Simulation summary

Formula & Symmetry & Theory & Result \\
\hline
Mg(ClO4)2·4H2O & C2/m & G0W0@r2SCAN & computed direct bandgap E$_{g}$,dir (G0W0 with SOC) 9.83 eV; computed difference between the direct and fundamental band gaps (G0W0+SOC) 0.05 eV \\
LiPd2InO6 & C2/m & DFT (r2SCAN) & V/N 12.3 A^3/atom \\
BaPdZnP2 & I-4m2 & DFT (r2SCAN) & bulk modulus 67 GPa \\
K$_{2}$AsH & Cmcm, orthorhombic & r2SCAN+rVV10 & theoretical density 2.08 g/cm^3; signed distance to the hull of all other phases (positive above) -31 meV/atom; cohesion energy 2.29 eV atom⁻¹ \\